First-principles data

Co substituted for Si at the (131) twin boundary in TiSi2 (C54 structure), 2.74 nm⁻² solute, setting a < b < c
functional: r²SCAN
nearest-neighbor Co-Si distance (shortest): 2.38 Å
nearest-neighbor Co-Ti distance (shortest): 2.49 Å
Q_Bader of solute Co: -0.58 e
change in grain boundary normal expansion with respect to the clean boundary: -0.05 Å